DFT results

formula; case; functional; remark; Ru 3d5/2 core-level binding energy relative to E_F (calibrated against one experimental peak) [eV]; E_B(Ru 3d5/2) − E_B(substrate Ru 3d5/2) [eV]
Ru(0001) with 1 ML of H in fcc sites; "surface Ru atom (bonded to 3 H and 9 Ru, and to Hf of the adsorbate; level with the adsorbate-free surface's top heavy atom) beside reacted Hf(OEt)4 (turned into C8H21HfO4 (with H from the slab, on Ru)), at a coverage of 0.63/nm²"; PBEsol ΔSCF on r2SCAN+rVV10 geometries; "its lab check passed, but had no case like this; other products may be lower"; 279.75; -0.25